HSE06 run on tetragonal HfSi3Ta4 (#140), (1 0 1) facet, 9.0 Å film finished: workfunction = 4.09 eV
HSE06 run on Sr2Ag2In, (101) film, about 9 Å thick (on the ordered crystal's own axes), with Na for the outermost Sr finished: workfunction = 2.85 eV
r2SCAN run on tetragonal Br4Cs2I2Tc (#139), (1 0 1) facet, 12.4 Å film finished: workfunction = 5.22 eV
r2SCAN run on rhombohedral In2Mg2SrZn2 (#166), (11-20) facet, 11.5 Å film finished: workfunction = 3.75 eV